Computed values

formula	symmetry	system	method	remark	result
In3GaSeS3	Pm	Pb substituting for In (next to 1 In and 3 S), 1 in 12	DFT-PBEsol	doubtful: it relaxed to a cell whose proportions differ from the given one's by over 8%	total magnetization of the cell 0.260 μB; highest spin magnetic moment among all atomic sites 0.038 μB
Ga$_6$PSb$_5$	#156	V$_{Sb}^{×}$ defect (site 1 of 5), calculated in a cell of 36 atoms	r²SCAN+rVV10	doubtful: the moment doesn't fit the electron count, so bands are partly filled on this k-mesh	total magnetization of the cell 0.755 μB; highest spin magnetic moment among all atomic sites 0.094 μB
BaZrGeO5	C2/c	Bi substituting for Ge, 1 in 4	rev-vdW-DF2	-	total magnetization of the cell 0.999 μB; highest spin magnetic moment among all atomic sites 0.194 μB
K2Li2ZrTe4	C2	Sb substituting for Zr, 1 in 4	vdW-DF2	-	total magnetization of the cell 1.001 μB; highest spin magnetic moment among all atomic sites 0.090 μB
InGa4Al2As7	R3m	neutral Ga vacancy (site 3 of 4), 42-atom cell	r²SCAN+D3(BJ)-ATM	doubtful	total magnetization of the cell 0.250 μB; highest spin magnetic moment among all atomic sites 0.053 μB
K$_3$TaSeTe$_3$	#160	Te$_{Ta}^{×}$ defect, calculated in a cell of 32 atoms	vdW-DF-cx	doubtful: the moment doesn't fit the electron count, so bands are partly filled on this k-mesh	total magnetization of the cell 0.748 μB; highest spin magnetic moment among all atomic sites 0.100 μB
Si$_2$CN$_4$	#41	Ir$_{Si}$ defect, 25% Ir doping	DFT-r2SCAN	-	total magnetization of the cell 1 μB; highest spin magnetic moment among all atomic sites 0.407 μB
Ga$_2$S$_2$Te	#109	As$_{S}$ defect, sublattice concentration 1/12	r²SCAN+D3(BJ)-ATM	doubtful	total magnetization of the cell 0.333 μB; highest spin magnetic moment among all atomic sites 0.075 μB
AsOF	Pna21	Sn substituting for As, 1 in 8	r²SCAN+D3(BJ)	-	total magnetization of the cell 1 μB; highest spin magnetic moment among all atomic sites 0.154 μB
potassium copper hafnium sulfide KCuHfS$_3$	#63	Nb$_{Hf}$ defect, sublattice concentration 1/6	r²SCAN+D3(BJ)-ATM	-	total magnetization of the cell 1 μB; highest spin magnetic moment among all atomic sites 0.693 μB
rock-salt aluminium nitride	-	Au$_{Al}$ defect, sublattice concentration 1/16	LDA+U	-	total magnetization of the cell 1.999 μB; highest spin magnetic moment among all atomic sites 0.727 μB
Cs$_2$Li$_4$AsSb	#25	Zn$_{Li}$ defect (next to 1 As, 3 Li and 2 Sb), sublattice concentration 1/16	r²SCAN+rVV10	-	total magnetization of the cell 1 μB; highest spin magnetic moment among all atomic sites 0.151 μB
lithium tantalum ruthenium silicide LiTaRuSi	#216	Si$_{Ru}^{×}$ defect, calculated in a cell of 32 atoms	DFT-r2SCAN	doubtful	total magnetization of the cell 1.926 μB
Ca4IrO6	R-3c	F substituting for O, 1 in 24	r²SCAN+D3(BJ)-ATM	-	total magnetization of the cell 3 μB; highest spin magnetic moment among all atomic sites 0.480 μB
LiMnPO$_4$ (LMP)	#63	V$_{P}^{×}$ defect, calculated in a cell of 28 atoms	r²SCAN+rVV10	not the ground state	total magnetization of the cell 15 μB; highest spin magnetic moment among all atomic sites 3.325 μB
BaFeO6I	P312	neutral Ba interstitial, 27-atom cell	r²SCAN+rVV10	not the ground state	total magnetization of the cell 13 μB; highest spin magnetic moment among all atomic sites 3.900 μB
lithium tantalum oxide Li$_7$TaO$_6$	#146	Re$_{Ta}$ defect, sublattice concentration 1/4	DFT-r2SCAN	-	total magnetization of the cell 2 μB
sodium copper manganese selenide NaCuMnSe$_2$	#8	V$_{Mn}^{×}$ defect, calculated in a cell of 30 atoms	DFT-r2SCAN	doubtful: the moment doesn't fit the electron count, so bands are partly filled on this k-mesh	total magnetization of the cell 4.574 μB; highest spin magnetic moment among all atomic sites 4.150 μB
α-Ga$_4$GeO$_8$	-	P$_{O}$ defect (next to 1 Ga and 2 Ge), sublattice concentration 1/24	r²SCAN+rVV10	-	total magnetization of the cell 1 μB; highest spin magnetic moment among all atomic sites 0.437 μB
BiCrF6	R-3	neutral Bi vacancy, 32-atom cell	DFT-PBEsol	-	total magnetization of the cell 9 μB; highest spin magnetic moment among all atomic sites 2.463 μB
h-yttrium indate	-	indium-site vanadium, sublattice concentration 1/6	DFT-PBEsol	doubtful: the moment doesn't fit the electron count, so bands are partly filled on this k-mesh	total magnetization of the cell 1.875 μB; highest spin magnetic moment among all atomic sites 1.350 μB
spinel zinc cobaltite	-	Zn$_{Co}^{×}$ defect, calculated in a cell of 28 atoms	DFT-PBEsol	-	total magnetization of the cell 1 μB; highest spin magnetic moment among all atomic sites 0.225 μB
Sc-Fe-Pt compound Sc$_2$FePt	#225	Ni$_{Fe}$ defect, sublattice concentration 1/8	DFT-r2SCAN	doubtful	total magnetization of the cell 4.606 μB; highest spin magnetic moment among all atomic sites 1.666 μB
SrTeO$_4$ (strontium tellurate)	#15	Sr$_{Te}^{×}$ defect, calculated in a cell of 24 atoms	r²SCAN+SOC	-	total magnetization of the cell 3.999 μB; highest spin magnetic moment among all atomic sites 1.005 μB; largest magnitude of the atomic orbital moment μ$_L$ 0.001 μB